Cu₂HgSnS₄ (space group I4̄2m, No. 121), +2% uniaxial strain along [110]
functional: DFT-r2SCAN
energy relative to the unstrained structure: 1.935 meV/atom
stress along the uniaxial loading direction (positive for tension): 1.466 GPa

2H-SnS2 (space group P-3m1), +4.5% shear strain between [11-20] and [1-100]
functional: r²SCAN+D3(BJ)
energy relative to the unstrained structure: 7.308 meV/atom
τ: 2.263 GPa